Computed values

Formula, Symmetry, System, Theory, Remark, Surface energy [J/m²]
Sr-La-Au compound SrLaAu₃, "Cmcm, #63", "(001) face, t_film = 9.1 Å", r2SCAN+SOC, doubtful: it includes the strain energy of another functional's geometry, 0.92
Rh-Zn-Ga compound RhZn₂Ga, "P6₃/mmc, #194", "(0001) face, t_film = 7.9 Å", GGA-PBEsol, -, 1.18
AuAsTe, P21/c, "(110) surface, 8.4 Å film", DFT-LDA, doubtful: it includes the strain energy of another functional's geometry, 0.70
W-Ir-Rh compound WIrRh, "P2₁/m, #11", "(010) face, t_film = 6.5 Å", MACE-MPA-0 (machine-learned potential), -, 2.53
hexagonal Ni₃Sn(101̄0) surface, -, t_film = 9.1 Å, vdW-DF3-opt2, doubtful: it includes the strain energy of another functional's geometry, 1.56
Mg-Ir compound MgIr₈, "I4/mmm, #139", "(100) face, t_film = 8.2 Å", SevenNet-0 (machine-learned potential), -, 3.15
Pt-Pd-Ni compound PtPdNi₂, "R3̄m, #166", "(112̄0) face, t_film = 6.7 Å", EAM (force field), -, 2.16
W-Rh compound WRh₃, "I4/mmm, #139", "(100) face, t_film = 7.6 Å", r²SCAN, -, 2.88
Lu2TiO5, Cmcm, "(001) surface, 15.4 Å film", HSE, -, 1.43
Mg6PtAg2, P-3m1, "(10-10) surface, 4.1 Å film", MS-PBEl, doubtful: it includes the strain energy of another functional's geometry, 0.97
C1 Hf2 Se1(112̄0) surface, "R3m, #160", t_film = 5.1 Å, PET-OMAD-S (machine-learned potential), -, 2.15
strontium niobium oxide SrNbO₃, "R3̄c, #167", "(112̄0) face, t_film = 5.7 Å", DFT-LDA, doubtful: it includes the strain energy of another functional's geometry, 1.69